Computed values

Calculations on the zinc-blende SiGe(110) surface (15.8 Å film, hydrogen-capped) with PBE0@PBE yield an ionization potential of 5.17 eV.
With HSE, we obtain for the CrTiN2(110) surface (P4/mmm) (6.2 Å film) a largest spin moment on one atom of 3.147 μB.